Computed values

With r²SCAN, we obtain for CuSi17As3 (Pm) a net spin moment of 0.0 μB/atom.
Calculations on ordered In0.25Al0.75P (P6_3mc) with HSE yield a calculated direct gap E_g^dir of 2.31 eV and a calculated band gap with SOC of 2.28 eV.
Calculations on CuBaSi(10-13) (P6_3/mmc) with r²SCAN yield a WF of 2.5 eV.
Calculations on IrNi2Re3 (Pmma) with r²SCAN yield a net spin moment of 0.0 μB/atom.
With r²SCAN+rVV10, we obtain for Ir2CsB2(010) (Pmna) (same orientation, cut at a different position) (remark: perhaps lowered by a distortion) a surface energy γ of 0.6 J/m2.
With r²SCAN, we obtain for the (001) surface of Ni7Pt4Te (I4/mmm) a H adsorption energy (r2SCAN) of 0.08 eV, a r2SCAN E_ad(CO) of -0.05 eV and an E_ads(H) − E_ads(CO) (r²SCAN) of 0.13 eV.
Calculations on Ru4SrO12 (P2/m) with r²SCAN yield a net spin moment of 0.0 μB/atom.
Calculations on radium carbonate (P2_1/m) with r²SCAN+rVV10 yield a net spin moment of 0.0 μB/atom.